r2SCAN shifted to the HSE06 gap predicts that TlPtS2O8 (C2/m, no. 12) has a refractive index at long wavelengths of 1.85, an electronic permittivity of 3.42, a refractive index at 589 nm of 1.91, a birefringence at long wavelengths of 0.062, a birefringence at 589 nm of 0.049 and a Abbe number of 14.
r2SCAN predicts that Bi2Zr3Hf (Cmmm, no. 65) has a permittivity at 633 nm (ε1) of -0.41 and a permittivity at 633 nm (ε2) of 20.
r2SCAN gives In3Y5La (P6_3/mcm, no. 193) a log moment slope with log volume of 0.34 and a hydrostatic bulk modulus of 52.7 GPa.
r2SCAN predicts that Ga2Ba3Si3 (Cmcm, no. 63) has a colour CIELAB (L*) of 70, a colour CIELAB (a*) of 3, a colour CIELAB (b*) of -3 and a colour CIELAB (C*) of 4.
r2SCAN predicts that Er4Na5Si4O16F (I-4, no. 82) has a bulk over shear modulus of 2.11, a longitudinal sound speed of 6.03 km/s, a transverse sound speed of 3.25 km/s, a mean sound speed of 3.63 km/s, a Debye temperature of 476 K and a minimum lattice thermal conductivity of 1.4 W/(m K).
r2SCAN gives MgCaGeO4 (Pnma, no. 62) a quadrupole coupling size (Mg) of 4.62 MHz, a highest NQR line (Mg) of 1.34 MHz, a field gradient Vzz (Ge) of -5.60 ×10²¹ V/m², a field gradient's asymmetry (Ge) of 0.53, a quadrupole coupling size (Ge) of 26.5 MHz and a highest NQR line (Ge) of 4.32 MHz.
r2SCAN gives AuSc (Cmcm, no. 63) a states at the Fermi level per eV per atom of its element (Sc 3d) of 1.09 and a states at the Fermi level per eV per atom of its element (Au 5d) of 0.046.
r2SCAN+rVV10 predicts that ULi2K2Te4 (C2/m, no. 12) has a field gradient Vzz (K) of -0.39 ×10²¹ V/m², a field gradient's asymmetry (K) of 0.28, a quadrupole coupling size (K) of 0.572 MHz, a highest NQR line (K) of 0.290 MHz, a field gradient Vzz (Li) of -0.023 ×10²¹ V/m² and a field gradient's asymmetry (Li) of 0.41.
r2SCAN+U shifted to the HSE06 gap gives UFrF6 (R-3, no. 148) a refractive index at 589 nm (across c) of 1.55 and a refractive index at 589 nm (along c) of 1.57.
r2SCAN predicts that IrVTaTi (F-43m, no. 216) has a sizes of spin moments (with spin-orbit coupling, Ti) of 0.23 μB, a sizes of spin moments (with spin-orbit coupling, V) of 1.17 μB and a net spin moment (with spin-orbit coupling) of 0.94 μB per formula unit.
r2SCAN gives Hf6C3O2N (C2/m, no. 12) a plasma frequency of 4.92 eV, a rms Fermi velocity of 6.99 ×10⁵ m/s, a resistivity times mean free path of 15.1 ×10⁻¹⁶ Ω m², a lowest plasma frequency of 3.72 eV, a highest plasma frequency of 5.54 eV and a resistivity times mean free path along best axis of 12.4 ×10⁻¹⁶ Ω m².
r2SCAN gives BaCuGa2Si (Imm2) an electrons per atom (filled shells, Ba 5p) of 5.9, a band centre from the Fermi level (filled shells, Ba 5p) of -13.26 eV, an electrons per atom (filled shells, Cu 3d) of 9.7, a band centre from the Fermi level (filled shells, Cu 3d) of -3.01 eV, an electrons per atom (filled shells, Ga 4s) of 1.2 and a band centre from the Fermi level (filled shells, Ga 4s) of -6.62 eV.
r2SCAN+rVV10 predicts that CsH2ICl8 (P-1, no. 2) has an energy above hull of 8 meV/atom, a cohesive energy of 2.24 eV/atom, a density of 2.91 g/cm³ and a formation energy with spin-orbit coupling of -0.790 eV/atom.
r2SCAN+rVV10 shifted to the HSE06 gap gives ThPo2 (P-3m1, no. 164) a refractive index at 589 nm (across c) of 4.66 and a refractive index at 589 nm (along c) of 3.31.
HSE06 predicts that InSbS3 (C2/m, no. 12) has a calculated band gap of 1.70 eV.
r2SCAN predicts that CrNi3Sb4 (P-3m1) has a states at the Fermi level of 0.45 per eV per atom.
r2SCAN predicts that SnZn2AuSr (I4mm, no. 107) has a unscreened plasma energy of free electrons of 5.36 eV, a least unscreened plasma energy over polarisations of 4.99 eV, a lowest plasmon of 11.15 eV, a sunlight absorbed by an opaque piece of 41 %, a daylight through a 10 nm film of 19 % and a width of hyperbolic range of 0.00 eV.
r2SCAN predicts that Ir7Mg4Si6 (Im-3m, no. 229) has a mean Bader charge (Mg) of 1.67 e, a mean Bader charge (Ir) of -1.39 e and a mean Bader charge (Si) of 0.51 e.
r2SCAN predicts that Ga4Ag2Ca (C2/m, no. 12) has a field gradient Vzz (Ca) of -1.13 ×10²¹ V/m², a field gradient's asymmetry (Ca) of 0.89, a quadrupole coupling size (Ca) of 1.12 MHz, a highest NQR line (Ca) of 0.219 MHz, a field gradient Vzz (Ag) of 3.23 ×10²¹ V/m² and a field gradient's asymmetry (Ag) of 0.31.
r2SCAN predicts that EuCu2Si2 (I4/mmm) has a shear modulus of 68.3 GPa, a Young's modulus of 167 GPa, a Poisson ratio of 0.22, a density of 6.78 g/cm³, a hydrostatic bulk modulus of 101 GPa and a universal anisotropy index of 0.23. Experimentally, it has a bulk modulus of 108 GPa (polycrystal, derived from Rayleigh wave modulus assuming bulk modulus = 2 c_R, Brillouin scattering).
r2SCAN+rVV10 gives U3Fr2S6 (C2/m, no. 12) a net magnetic moment of 0.73 μB per atom.
r2SCAN+U+rVV10 shifted to the HSE06 gap predicts that Rb2KMn3Br9 (R-3m) has a refractive index at 589 nm (across c) of 1.87 and a refractive index at 589 nm (along c) of 1.88.
r2SCAN+rVV10 predicts that RbLuBeSe3 (Cmcm) has an electron mass (along a) of 0.26 m_e, an electron mass (along b) of 1.1 m_e and an electron mass (along c) of 1.1 m_e.
r2SCAN gives ZnAuPdNb (P4mm, no. 99) a shear modulus of 60.7 GPa, a Young's modulus of 163 GPa, a Poisson ratio of 0.34, a density of 12.2 g/cm³, a hydrostatic bulk modulus of 171 GPa and a universal anisotropy index of 0.83.
r2SCAN predicts that MnIrZn2 (P4/mmm) has a largest spin moment within a sphere of 3.80 μB.
r2SCAN shifted to the HSE06 gap predicts that PuNpRb2O6 (Fm-3m, no. 225) has an onset of direct absorption at 10 per μm of 3.58 eV, a direct absorption at 589 nm of 0.00 per μm and an efficiency of an ideal solar cell 0.5 μm thick by direct absorption of 3.8 %.
HSE06 gives NiMoO4 (Cmcm) a calculated band gap of 4.66 eV. As measured, NiMoO4 (C2/m) has a band gap of 2.0 eV.
r2SCAN gives In8PtLa2 (P4/mmm, no. 123) a shear modulus of 34.1 GPa, a Young's modulus of 87.0 GPa, a Poisson ratio of 0.28, a density of 8.24 g/cm³, a hydrostatic bulk modulus of 64.7 GPa and a universal anisotropy index of 0.03.
r2SCAN+rVV10 gives demicheleite-(I) (BiSI) (Pnma, no. 62) a bulk modulus of 22 GPa.
r2SCAN predicts that Sc5N4 (R-3m) has a unscreened plasma energy of free electrons of 2.42 eV, a least unscreened plasma energy over polarisations of 1.29 eV, a lowest plasmon of 12.80 eV, a plasmonic quality −ε1/ε2 at 633 nm of 0.21, a sunlight absorbed by an opaque piece of 60 % and a daylight through a 10 nm film of 75 %.
r2SCAN predicts that IrMg2Ca6 (Fm-3m, no. 225) has a states at the Fermi level per eV per atom of its element (Ca 3d) of 0.46 and a states at the Fermi level per eV per atom of its element (Ir 5d) of 0.14.
HSE06 predicts that YKFr2I6 (Fm-3m, no. 225) has a calculated least direct gap of 4.31 eV, a calculated band gap with spin-orbit coupling of 4.08 eV and a calculated least direct gap with spin-orbit coupling of 4.08 eV.